First-principles data

Q: What does r2SCAN give for CaAl2O4 (monocalcium aluminate) [P21, monoclinic]?
A: The crystallographic density D_x is 2.94 g/cm^3, the signed distance to the hull of all other phases (positive above) is 15 meV/atom and the cohesive energy per atom is 6.26 eV/atom.
Experiment gives CaAl2O4 (orthorhombic) a density of 2.98 g/cm³ (single crystal).

Task: estimate the r2SCAN+rVV10 result for RbAg2 [P6/mmm].
Answer: heat of formation 0.19 eV/atom

Q: What does DD-RSH-CAM with spin-orbit coupling give for As1 Na1 S4 Zn1 [I-4, tetragonal]?
A: The calculated energy by which the lowest direct gap exceeds the band gap with the DD-RSH-CAM functional is 0.25 eV.

Q: What does PBEsol+U give for Cr1 Nb1 O6 Ti1 [P-421m, tetragonal]?
A: The optical dielectric constant is 7.20, the lowest zone-centre optical mode frequency is 37 cm⁻¹, the maximum zone-center phonon frequency with LO-TO splitting is 813 cm⁻¹ and the lowest polar transverse optical phonon frequency ω_TO is 37 cm⁻¹.